Calculated properties

* TiSnPtS6 (space group R3), +1.2% biaxial strain in the (0001) plane: rVV10 (remark: doubtful: the cells may differ in a second way, such as a distortion that only some of them made, so their differences needn't come from the stated change; without LO-TO splitting) highest Γ-point phonon frequency 314 cm-1
* Cd$_{3}$Zn$_{2}$S$_{4}$Se (space group R3m, rhombohedral), -1% strain applied along the [11$\bar{2}$0] axis: r2SCAN (remark: without LO-TO splitting) highest Γ-point phonon frequency 334 cm-1
* CsCl-type PdLi (space group Pm-3m): LDA (remark: without LO-TO splitting) highest Γ-point phonon frequency 410 cm-1
* In$_{3}$GaTe$_{2}$Se$_{2}$ (space group R3m, rhombohedral), +2.25% shear, axes [1$\bar{1}$00] and [11$\bar{2}$0]: PET-MAD-S 1.6+D3(BJ) (machine-learned potential) (remark: without LO-TO splitting) highest Γ-point phonon frequency 248 cm-1
* Cu4SnAs10 (space group R3m): r2SCAN (remark: without LO-TO splitting) highest Γ-point phonon frequency 279 cm-1
* Ba$_{2}$Ca$_{2}$P$_{2}$O (space group I4/mmm, tetragonal): PBEsol (remark: without LO-TO splitting) highest Γ-point phonon frequency 365 cm-1
* AuPt$_{2}$Zn intermetallic (space group I$\bar{4}$m2, tetragonal), (001) in-plane biaxial strain of -1%: MACE-MPA-0 (machine-learned potential) (remark: without LO-TO splitting) highest Γ-point phonon frequency 156 cm-1
* Ru$_{2}$Cu$_{2}$Zn$_{3}$Cd intermetallic (space group Fmmm, orthorhombic), (001) in-plane biaxial strain of +1%: SevenNet-0 (machine-learned potential) (remark: without LO-TO splitting) highest Γ-point phonon frequency 232 cm-1
* Cd3HgSb4As4 (space group R3m): CHGNet 0.3.0 (machine-learned potential) (remark: doubtful: it relaxed to a cell whose proportions differ from the given one's by over 8%; without LO-TO splitting) highest Γ-point phonon frequency 135 cm-1
* cobalt gold phosphide (CoAuP) (space group P4/nmm, tetragonal): r2SCAN (remark: without LO-TO splitting) highest Γ-point phonon frequency 376 cm-1
* strontium zinc lead telluride (Sr$_{2}$ZnPbTe$_{4}$) (space group P2/m, monoclinic): PET-OMAD-S (machine-learned potential) (remark: without LO-TO splitting) highest Γ-point phonon frequency 146 cm-1
* zirconium molybdenum nitride (ZrMoN) (space group P4/nmm, tetragonal), P = 12 GPa: MACE-MPA-0 (machine-learned potential) (remark: without LO-TO splitting) highest Γ-point phonon frequency 595 cm-1